Simulation summary

Task: estimate the GGA-PBE result for ZrTiCr2Fe2 [Amm2].
Answer: longest center-to-vertex distance in the Cr coordination polyhedron 2.502 Å

Task: estimate the GGA-PBE result for ReCrO4 [Immm, no. 71] (ε_[001] = +0.75%, uniaxial).
Answer: longest center-to-vertex distance in the Cr coordination polyhedron 2.122 Å and average Poisson strain -0.115 %

Task: estimate the GGA-PBEsol result for Cr2VTe4 [C2/m, no. 12] (-2% (001) biaxial strain).
Answer: longest center-to-vertex distance in the Cr coordination polyhedron 2.947 Å and ε_zz (z normal to the (001) plane) 1.063 %

Q: What does GGA-PBEsol give for NaLiCr2F8 [Immm, no. 71] (+0.8% (100) biaxial strain)?
A: The longest center-to-vertex distance in the Cr coordination polyhedron is 1.956 Å and the ε_zz (z normal to the (100) plane) is -0.280 %.